First-principles data

compound & space group & system & functional & remark & result & experimental value \\
\hline
Y2MoO5 & Pnma & - & r²SCAN & - & magnetic moment 0.0 μB per atom & - \\
Cd$_2$BeTe$_3$ & P4$_2$/mnm & - & r2SCAN+rVV10 & - & mean atomic volume 31 Å3/atom & - \\
triberyllium dinitride (Be$_3$N$_2$) & Ia-3d & - & r²SCAN & - & shear modulus 97 GPa; modulus of elasticity 254 GPa & - \\
MnAl$_3$Ge & Pmm2 & - & r²SCAN & - & mean atomic volume 16 Å3/atom & - \\
CsAgI2 & I4/mcm & - & r²SCAN & - & magnetic moment 0.0 μB per atom & - \\
RbFe$_4$Sb$_{12}$ & Im-3 & - & r²SCAN & - & formation energy 0.0 eV atom⁻¹ & - \\
orthorhombic tricopper germanide & - & (201) facet & r²SCAN & - & electron work function 4.6 eV & Cu3Ge (ε1 (orthorhombic), Pmmn): work function = 4.47 eV (film, epitaxial on c-plane sapphire, twinned, average over surface, KPFM) \\
Sr3LaScAs4 & P21/m & - & r²SCAN & - & magnetic moment 0.0 μB per atom & - \\
TiW$_2$O$_7$ & P2$_1$ & - & r2SCAN+U+rVV10 & - & mean atomic volume 11 Å3/atom & - \\
Ti$_6$AsSe$_8$ & R-3 & double counting: fixed, bands: r2scan, kelvin: 600 & r2SCAN+DMFT at 600 K with a fixed double counting & - & magnetic-ion character at the poorer band edge in DMFT, set to 0 if gapless or if a wide band determines the gap 0.00 % & - \\
LuMn$_4$Si$_3$ & Cmcm & - & r²SCAN & - & bulk modulus B 106 GPa & - \\
SiTeSe & P2$_1$/m & (111) facet & r2SCAN+rVV10 & - & surface formation energy 0.2 J/m² & - \\
ferrous tantalate (FeTa$_2$O$_6$) & P-1 & - & r2SCAN+U+rVV10 & the magnetic order is undecided & magnetic moment 0.4 μB per atom & - \\
Mn$_5$CoGe$_2$ & Amm2 & - & r²SCAN & - & shear modulus 57 GPa; modulus of elasticity 143 GPa & - \\
Ta2Ni8Cu2Zn5Al3 & P-6m2 & - & r²SCAN & - & mean atomic volume 13 Å3/atom & - \\
NiBe$_3$O & P-4m2 & - & PBEsol & - & density 4.31 g/cm3; energy relative to competing phases 57 meV/atom; density of states at the Fermi energy 0.26 per eV per atom & - \\